DFT results

Q: What does hybrid DFT (HSE06) give for a Si dangling bond (backed by two Si and one Ge, a model of the Pb1 centre) near the interface of SiO2 on Si0.5Ge0.5(001) coherently strained to Si (1.0 Å into the Si0.5Ge0.5 from interface 1, total charge 0, reaction: Si• + HCl → Si-Cl + H) (remark: one path at one site in one model; a route with other bond changes is lower; not checked against measurements)?
A: The transition-state energy relative to the isolated neutral dangling bond and gas-phase HCl is 1.91 eV.